TM gives B₂PAs [#115] a formation energy per atom of -0.20 eV per atom.